{"compound": "CuNiCo₄S₈", "space_group": "No. 216", "method": "r2SCAN", "E_form [eV atom⁻¹]": -0.54}
{"compound": "Mg₂SnSiN₄", "space_group": "No. 82", "system": "carbon dopant on a nitrogen site (C_N), 1 out of 20", "method": "PBE", "lattice constant a [Å]": 4.755, "c lattice constant [Å]": 8.920, "average distance from the impurity site to its closest neighbour [Å]": 1.856, "volume change per atom [%]": 0.891}